DFT results

PBEsol run on TiMo3N4 (P3m1) finished: E_form = -0.89 eV/atom
HSEsol run on Hf5CN4 (C2/m), (100) surface, 13.9 Å film finished: electron work function = 3.98 eV